Simulation summary

With DFT-HSE06, we obtain for an Al6 As5 P1(010) slab in Cm, monoclinic (slab thickness = 6.0 Å) an EA of 4.94 eV.
Calculations on an Al3 As2 In1 Sb2(11-20) slab in P3m1, trigonal (slab thickness = 10.6 Å) with DFT (LDA) yield an EA of 4.15 eV.
Calculations on an ordered In0.25Al0.75Sb(11-20) slab in R3m, rhombohedral (slab thickness = 8.8 Å) with DFT-HSE06 yield an EA of 3.86 eV.
Calculations on the (010) surface of GaAl2P2Sb in Cm (6.0 Å film) with DFT-r2SCAN yield an EA of 4.94 eV.
With SOGGA, we obtain for a neutral missing Te atom (3-fold site) in a sheet of Sb2 Te5 (calculated in a cell of 35 atoms) an EA of 4.29 eV.
With DFT-HSE06, we obtain for an As1 Ba1 Cd1 F1(100) slab in P4/nmm, tetragonal (slab thickness = 13.1 Å) an EA of 2.27 eV.
With HSEsol, we obtain for the (11-20) surface of Al4AsSb3 in P3m1 (4.3 Å film) an EA of 3.63 eV.
Calculations on a Cd2 Mg1 S1 Te2(010) slab in Cm, monoclinic (slab thickness = 4.4 Å) with PBEsol+D3(BJ) yield an EA of 3.08 eV.